| Crystal | System | Theory | Shortest nonbonded H···Cl distance between adsorbate H and surface Cl [angstrom] | Largest adsorption-induced change in Cl-H bond length [angstrom] |
|---|---|---|---|---|
| HCl on the Si(100)-(2×1):Cl surface, one Cl on every dimer atom | molecular adsorption, coverage 0.85 nm⁻² | r²SCAN+rVV10 | 2.85 | 0.004 |